According to r²SCAN, Cu2HfTe2Se (space group C2/m) has a nearest-neighbour Cu–Se distance of 2.42 Å, a nearest-neighbour Cu–Te distance of 2.57 Å and a nearest-neighbour Hf–Se distance of 2.64 Å.
At the r²SCAN level, an excess electron self-trapped as a small polaron in SrLu2O4 (strontium lutetium oxide) (space group Pnma) (remark: no self-trapped carrier was found) shows an energy gain upon self-trapping of 0.00 eV.